DFT results

La3O4I in P4/mmm was studied in r2SCAN, where its density equals 5.99 g/cm³, its energy above competing phases equals 0 meV/atom and its cohesive energy equals 6.51 eV/atom.
Within r2SCAN, NaVO2(OH)2 in No. 43 is found to have an electron self-trapping energy of 1.33 eV, a depth of the self-trapped electron's level of 3.57 eV and a depth of the level of an electron self-trapped on V of 3.57 eV.
The (210) surface of titanium iridium germanide (TiIrGe) in No. 62 was studied in r2SCAN, where its surface energy equals 1.74 J/m².
intermetallic LaMg2Pd in No. 63 was studied in r2SCAN, where its calculated band gap equals 0.00 eV.
Within our DFT code (PBE-D4), BPO4 (ATS topology) at T = 470 K and p = 2 bar (SF6 diluted to 10% in N2) is found to have a selectivity of 214.
Within r2SCAN, CuNbF6 in C2/m is found to have a net magnetic moment of 0.00 μB per atom.
Within r2SCAN+rVV10, rubidium magnesium chloride (Rb2MgCl4) in No. 139 is found to have a volume of 28.2 Å³ per atom.
Within r2SCAN, delafossite YCuO2 in No. 166 is found to have an electronic permittivity by r2SCAN of 4.65.
Within r2SCAN, copper tin sulfide (Cu7Sn2S8) in No. 38 is found to have a net magnetic moment of 0.00 μB per atom.
Within r2SCAN, scandium indium selenide (ScInSe2) in No. 166 is found to have a formation energy of -1.36 eV per atom.
The (0001) surface of nickel palladium antimonide (Ni3Pd2Sb6) in No. 164 was studied in RPBE, where its adsorption energy of C by RPBE equals 4.07 eV, its adsorption energy of CH3 by RPBE equals 0.84 eV and its adsorption energy of C less that of CH3 by RPBE equals 3.23 eV.
Within VASP (PBEsol), CuInSe2 doped to 10^17.9 cm⁻³ with cadmium, grown at 750 °C in 10^−2 bar of hydrogen with anion and copper shares of 1 and 1 respectively, and subsequently annealed at 400 °C is found to have a log10 of the holes per cm³ of 20.93, a log10 of the compensating charge per cm³ of 20.1 and a supersaturation of -0.800 eV.
Within our DFT code (PBEsol), C: diamond with 4 H added, in charge state −1, structure e4af05 is found to have an energy from the start of -1.14 eV.
Within PBE, the intermetallic ScV4 (001) surface in No. 129 is found to have a work function of 3.10 eV.
the ThTeO4 (100) surface in No. 14 was studied in HSE06, with the vacuum from r2SCAN+rVV10, where its ionisation energy by HSE06 equals 6.26 eV and its electron affinity by HSE06 at the most stable face equals 1.42 eV.
Within r2SCAN+rVV10, zinc aluminum sulfide (ZnAl2S4) in No. 11 is found to have a net magnetic moment of 0.00 μB per atom.